Simulation summary

An In atom (bonded to 5 O at 2.10 to 2.21 Å) in amorphous-phase InGaZnO4 (no defects, quench #5) was studied in r²SCAN with semicore states (remark: such values missed their lab check, which had only other elements; a learned potential made the glass), where its C_Q(¹¹⁵In) equals 142 MHz.